Simulation summary

Within r²SCAN, Am<sub>3</sub>O<sub>3</sub>S in R-3 is found to have a N_6d(E<sub>F</sub>) of Am in states/(eV·Am atom) of 0.12, a N_5f(E<sub>F</sub>) of Am in states/(eV·Am atom) of 1.63, a N_2p(E<sub>F</sub>) of O in states/(eV·O atom) of 0.15 and a N_3p(E<sub>F</sub>) of S in states/(eV·S atom) of 0.14. Within r²SCAN, Ni<sub>4</sub>CeSi in Cmmm is found to have a N_5d(E<sub>F</sub>) of Ce in states/(eV·Ce atom) of 0.65, a N_4f(E<sub>F</sub>) of Ce in states/(eV·Ce atom) of 1.42, a N_3d(E<sub>F</sub>) of Ni in states/(eV·Ni atom) of 0.45 and a N_3p(E<sub>F</sub>) of Si in states/(eV·Si atom) of 0.29. Within r²SCAN, Zn<sub>9</sub>Ni<sub>2</sub>Ca<sub>3</sub> in Immm is found to have a N_3d(E<sub>F</sub>) of Ca in states/(eV·Ca atom) of 0.54, a N_3d(E<sub>F</sub>) of Ni in states/(eV·Ni atom) of 0.59 and a N_3d(E<sub>F</sub>) of Zn in states/(eV·Zn atom) of 0.008. RhLa<sub>5</sub>S<sub>4</sub> in I4/mmm was studied in r2SCAN+rVV10, where its N_5d(E<sub>F</sub>) of La in states/(eV·La atom) equals 0.85, its N_4f(E<sub>F</sub>) of La in states/(eV·La atom) equals 0.14, its N_4d(E<sub>F</sub>) of Rh in states/(eV·Rh atom) equals 0.24 and its N_3p(E<sub>F</sub>) of S in states/(eV·S atom) equals 0.057.